Calculated properties

## atomic Al adsorbed on Al/Cu-terminated θ-CuAl2(101)
rev-vdW-DF2 results
d_min(Al–Cu), adsorbate Al to surface Cu: 2.53 Å
shortest adsorbate-surface Al-Al bond length: 2.70 Å

## selenium-doped 4H-SiC (P6_3mc) with [Se_Si] = 7.6×10²⁰ cm⁻³ (1.56% of that sublattice), periodically repeated neutral dopants, k site coordinated by 4 C, r2SCAN lattice constants of the pristine host, site symmetry 3m, no SOC
DFT-r2SCAN results
remark: not checked against measurements; another form is close in energy, and other methods may prefer it; other states lie between the host-like edges
calculated Eg(doped) − Eg(undoped), taken between host-like band edges: -0.092 eV

## amorphous Ta3N5, reaction Ta-N + H2 → Ta-H + H-N of one molecule with one Ta-N bond, at one 2.15 Å bond picked as typical, with the attacked Ta bonded to 6 N, and the leaving N to 4 Ta at angles of 77°, 103° and 163° to the bond
rev-vdW-DF2 on r2SCAN+rVV10 geometries results
remark: barely checked against measurements; a learned potential made the glass; probably about 0.2 eV too low, to judge by coupled cluster on molecules; the search is unsure in glasses with a metal; the attacked bond doesn't fully break
transition-state energy relative to the gas-phase molecule and pristine glass: 1.80 eV

## Si-O scission by HF(aq) + H₃O⁺(aq) in Si(OH)₃-OGa(OH)₂(H₂O) (Ga silicate cluster), associative reaction path, 1 M etchant as a preformed complex, 3 added explicit waters
PBE0-D3(BJ)/SMD//B3LYP-D4 results
remark: this method missed its lab check; includes the metal's uptake of water; the metal may hold too few waters; forms with a further bridge, which can be much lower, were left out
Int3 adduct free energy vs. free reactants (25 °C): -2.8 kJ/mol
ΔG‡ of TS4 (H transfer) measured from the separated reactants at 25 °C: -1.0 kJ/mol
ΔG(INT4) vs. separated reactants (adduct, 25 °C): -24.4 kJ/mol
free energy of TS5 (Si-O bond breaking) at 25 °C with respect to the separated reactants: 4.4 kJ/mol
ΔGPC relative to isolated reactants (T = 25 °C): -29.8 kJ/mol

## wurtzite ZnO [P63mc], Tc on Zn's site, net spin 3 μB at charge +2 and 4 μB at charge +1, in a metastable form at charge +2
HISS results
remark: this method missed its lab check
E(2+/+) - E_VBM: 2.15 eV
E_CBM - E(2+/+): 1.31 eV

## non-crystalline In-Zn oxide of metal composition In:Zn = 5:1, In atom (bonded to 6 O; 3.13 Å from the defect) at interstitial H (charge -1; as H on metal; nearest metals In at 1.8 Å, In at 2.3 Å, In at 2.5 Å, In at 3.1 Å and In at 3.1 Å)
DFT-r2SCAN results
remark: not checked against measurements; a learned potential made the glass; usually not the lowest form at this charge; includes a lasting rearrangement of the glass; without the cell's charged background, about 0.2 eV higher per unit of positive charge; with the core hole its sign may differ
ΔEB(In 1s, initial state) with respect to the pristine-film In average: -0.49 eV
initial-state ΔBE(In 1s) vs. the same atom without the defect: -0.03 eV

## monoclinic HfO2 [P21/c], C on O's site next to Nb on Hf's site, charge +2, spin 1/2, on the O site with 3 Hf at a mean 2.08 Å, about C1 symmetry, nucleus: O with 3 Hf at 2.05 to 2.11 Å, 2.8 Å from the atom with the most spin
DD-PBE0 on HSE06 geometries results
isotropic ¹⁷O hyperfine constant A_iso: -7.39 MHz
A_dip(¹⁷O) (A∥ = A_iso + 2A_dip): -2.95 MHz
¹⁷O nuclear quadrupole coupling e²Qq/h: -0.77 MHz
integrated spin magnetization in the atom's Voronoi volume: 0.018 electrons

## reaction Cu(cod)* → Cu* + cod* on Al/Cu-terminated η2-CuAl(001) (axes b < c < a), cod: 1,5-cyclooctadiene
optB88-vdW//rev-vdW-DF2 results
remark: this method puts whole depositions too far uphill
surface reaction energy ΔE, each adsorbate in its own cell: -0.08 eV

## vapor-phase SiF₂ insertion into a bond of BBr₃ producing BBr₂SiBrF₂
r2SCAN-D4//ωB97X-D3(BJ) results
remark: the same calculation in ωB97M-V missed its lab check on activation energies
ΔH‡ (298 K, singlet path, vs. separated reactants): -3.9 kJ/mol

## non-crystalline In-Zn oxide of metal composition In:Zn = 1:5, Zn atom (bonded to 4 O; 3.54 Å from the defect) at two interstitial H from a split H2 (charge 0; as one H on metal and a hydroxyl; the metals nearest to either H are Zn at 1.7 Å, Zn at 1.7 Å, Zn at 2.3 Å, Zn at 2.4 Å and Zn at 2.6 Å)
DFT-r2SCAN results
remark: not checked against measurements; a learned potential made the glass; with the core hole its sign may differ
ΔEB(Zn 1s, initial state) with respect to the pristine-film Zn average: 0.03 eV
initial-state ΔBE(Zn 1s) vs. the same atom without the defect: 0.10 eV

## antimony telluride, antimony recoil atom, Bi2Te3-type, 6 Te nearest neighbours, 140 atoms, 0 K, lattice fixed at r2SCAN+rVV10, PKA launched about 3° off [101̄0], 42° away from a bonded neighbour, passing 2.1 Å from the Te atom lying 2.4 Å ahead, one run with an 9.95 eV PKA
RPBE on r2SCAN geometries results
remark: not checked against measurements
highest potential energy of any trajectory frame, referenced to the ideal crystal: 7.00 eV

## polar o-phase (Pca21) ZrO₂ (111) layer between two grounded Pd (111) contacts, 6 cation planes thick, fcc Pd strained to fit the film, abrupt single-domain model, polarization counted from cubic fluorite, at the interface that the polarization points away from
r2SCAN+rVV10 results
remark: not checked against measurements
interfacial O–Pd contact density (O in the film, Pd in the electrode): 6.6 per nm²
shortest distance from a film oxygen atom to an electrode palladium atom: 1.99 Å
⟨d⟩ of O(film)–Pd(electrode) contacts: 2.09 Å
interfacial Zr–Pd contact density (Zr in the film, Pd in the electrode): 28.4 per nm²
shortest distance from a film zirconium atom to an electrode palladium atom: 3.03 Å
⟨d⟩ of Zr(film)–Pd(electrode) contacts: 3.45 Å

## post-reaction complex of the silylation Rh(CH₂CHCH₂)₃ + Si₂Cl₆ → Rh(CH₂CHCH₂)₂(SiCl₃) + SiCl₃CH₂CHCH₂ in the gas phase, spin-zero state
PW6B95-D3(BJ)//ωB97X-D3(BJ) results
remark: not checked against measurements
enthalpy relative to the separated reactants at 298 K: -144.1 kJ/mol

## the reaction Ir(hfac)(CO)* → Ir(CO)* + hfac* on Ir(100), hfac: hexafluoroacetylacetonate
optB88-vdW//rev-vdW-DF2 results
remark: the same calculation in rev-vdW-DF2 missed its lab check; a bond is so stretched that an adsorbate may be little more than its pieces; the barrier may be too low, as DFT didn't follow the whole path
activation energy from the adsorbed reactant: 0.65 eV

## Ru monomer at a close-packed step on Pt(100)
transition-state theory on PBEsol with r2SCAN+rVV10's prefactor results
remark: the same calculation in r2SCAN+rVV10 missed its lab check on barriers
k_edge per path for hopping along the step foot (T = 25 °C): 0.00040 s⁻¹
k_edge per path for hopping along the step foot (T = 100 °C): 0.69 s⁻¹
k_edge per path for hopping along the step foot (T = 250 °C): 3300 s⁻¹
k_edge per path for hopping along the step foot (T = 400 °C): 370000 s⁻¹

## the gas-phase dissociation BMe2(dmae) → BMe(dmae) + CH3, dmae: 2-dimethylaminoethoxo
CCSD(T)//ωB97X-D3(BJ) results
remark: not checked against measurements
bond dissociation energy D_0: 4.11 eV

## gaseous RuMeCl, name: chloro(methyl)ruthenium
binary-encounter-Bethe (BEB) theory on G0W0 levels//ωB97X-D3(BJ) results
remark: not checked against measurements; a ground state's spin is unsure
peak electron-impact total ionization cross section (TICS): 12.9 Å²
electron kinetic energy at the ionisation cross-section peak (E_peak): 70 eV

## monoclinic Al₇BN₈ [Cm, #8], Ruᵢ center, ordered phase of the alloy
DD-RSH-CAM results
remark: a lower state may be missing; less sure for a partly filled d or f shell; this method missed its lab check
E(4+/3+) - E_VBM: 0.47 eV
E_CBM - E(4+/3+): 5.42 eV
E(3+/2+) - E_VBM: 1.31 eV
E_CBM - E(3+/2+): 4.59 eV
E(2+/0) - E_VBM: 2.80 eV
E_CBM - E(2+/0): 3.10 eV

## gas-phase dissociative ionization e⁻ + NbCl5(NHMe2) → NbCl5⁺ + HNMe2 + 2 e⁻
PBE0-D3(BJ)//ωB97X-D3(BJ) results
remark: not checked against measurements
thermodynamic threshold energy at 0 K: 11.20 eV

## unpassivated InP(110) surface, reaction Ti(NMe2)4 → Ti(NMe2)3* + NMe2* (dissociative adsorption), 1.47 nm² surface cell
ωB97M-V//r2SCAN+rVV10 results
remark: r2SCAN+rVV10 missed its lab check on barriers; a higher saddle may lie on the way; the saddle covers only a later part of the step; the saddle may be that of another motion
activation barrier relative to the adsorbed state: 0.58 eV
ΔETS with reactants at infinite separation as reference: -1.12 eV
overall activation energy, largest rise from any state to a later one: 0.58 eV

## wurtzite gallium nitride, Ca_Ga-Mg_Ga, charge 0, spin 1, about C1 symmetry, nucleus: Ga with 4 N at 1.93 to 1.94 Å, 1.93 Å from the atom with the most spin
PBEsol on HSE06 geometries results
e²qQ/h for ⁶⁹Ga: 8.44 MHz
integrated spin magnetization in the atom's Voronoi volume: -0.002 electrons

## hexagonal zirconium [P6₃/mmc, #194], Mn interstitial migration
DFT-r2SCAN results
remark: not checked against measurements
transition-state solution energy of Mn, highest saddle, vs. elemental bulk Mn: 1.99 eV

## non-crystalline In-Ga oxide of metal composition In:Ga = 1:5, O atom (bonded to 3 Ga; 3.05 Å from the defect) at interstitial H (charge -1; as H on metal; nearest metals Ga at 1.5 Å, Ga at 2.3 Å, Ga at 2.9 Å, Ga at 3.3 Å and In at 3.4 Å)
DFT-r2SCAN results
remark: such values missed their lab check; a learned potential made the glass; usually not the lowest form at this charge
¹⁷O quadrupole coupling constant (C_Q): 4.55 MHz
EFG asymmetry parameter η: 0.53

## Ga-N bond-breaking step in wet etching of GaN (modeled by the GaF₂(H₂O)-NHGa(OH)₂(H₂O) cluster) by liquid water, microsolvated by 3 additional waters, hydrolysis in pure water
ωB97M-V/SMD//B3LYP-D4 results
remark: this method missed its lab check; the metal has fewer neighbors than in many solids, so may react far more easily than its film; the metal may hold too few waters; ωB97M-V's barriers on metals are below measured ones; forms with a further bridge, which can be much lower, were left out
overall free-energy barrier ΔG‡ (25 °C, largest climb from the reactants or any earlier minimum): 56.6 kJ/mol
log10 of the reaction rate per bond in 1/s from the Eyring equation for pure water at 25 °C: 2.9